Computed values

| Formula | Space group | Method | Result |
|---|---|---|---|
| hexagonal rubidium metazirconate | P6_3/mcm | DFT-r2SCAN | surface energy weighted by Wulff facet area fractions 0.41 J/m^2; equilibrium morphology flatness 1; elongation of the equilibrium crystal shape 1.15; Wulff crystal sphericity 0.93; formation energy at a particle size of 5 nm -2.526 eV atom⁻¹ |
| tetragonal SiS2 | I-42d | DFT-r2SCAN | surface energy weighted by Wulff facet area fractions 0.68 J/m^2; fractional area of the dominant set of symmetry-equivalent faces on the Wulff polyhedron 58 %; equilibrium morphology flatness 1; elongation of the equilibrium crystal shape 1.05; Wulff crystal sphericity 0.93; formation energy at a particle size of 5 nm -0.616 eV atom⁻¹ |